1. Ge2In2O5 in No. 164: GW (G₀W₀@PBEsol) calculated band gap 0.57 eV
2. CaCdZn2O4 in No. 38, +3% (010) biaxial strain: GW (G₀W₀@PBE) calculated band gap 1.51 eV
3. FeCoPdCu in Pmmm, -1.5% biaxial strain in the (001) plane: PBEsol calculated band gap 0.00 eV
4. MgCdSn2O6 in No. 31, -0.75% (001) biaxial strain: PBEsol calculated band gap 1.58 eV